Computed values

Compound	Space group	Case	Theory	Remark	Result
monoclinic ordered Mg0.5Zn0.5Se	Cm	neutral magnesium monovacancy (site 2 of 4), 32-atom simulation cell	LDA	doubtful	net spin moment of the cell 0.342 μB; largest spin moment on one atom 0.182 μB
VWAsP	Pmn21	(100) surface, 9.8 Å film	r²SCAN+SOC	-	density of states within about 0.2 eV of the Fermi level 0.600 states/eV per atom